| compound | space group | functional | result |
|---|---|---|---|
| rhombohedral F3O4PPt3 | R3 | MACE-MPA-0 (machine-learned potential) | C44 26.47 GPa; Poisson's ratio (Voigt–Reuss–Hill average) 0.259; polycrystalline longitudinal sound velocity 2.733 km s⁻¹; transverse wave speed c_T in a polycrystalline solid 1.560 km s⁻¹; Debye temperature from elastic constants 199.4 K |
| Ga4Te2SeS | P3m1 | MACE-MPA-0+D3(BJ) (machine-learned potential) | C44 12.08 GPa |